First-principles data

At the DFT (PBEsol) level, Co at the coincidence boundary between Mo (110) and Ti (0001) (areal solute density 1/1.05 nm⁻², commensurate 15:14 surface cells, θ = 0.4°, ε(Ti) = 1.4%, -0.6%) (remark: the same calculation in r2SCAN missed its lab check; an idealized interface, with no sites tried inside the Ti; the partner has distorted) shows a change in Griffith work of interfacial separation per solute atom (Rice-Wang, negative if embrittling), solute on the molybdenum fracture surface of 1.75 eV.